rev-vdW-DF2 gives HfH(NH2)CpCl adsorbed on Hf/N-terminated HfN(100) a shortest bond from adsorbate Hf to surface N of 2.24 Å, a shortest bond from adsorbate Hf to surface Hf of 3.06 Å, a shortest bond from adsorbate Cl to surface Hf of 2.59 Å, a shortest bond from adsorbate H to surface Hf of 1.99 Å, a shortest bond from adsorbate N to surface Hf of 2.23 Å and a longest Hf-C bond length within the adsorbate of 2.53 Å.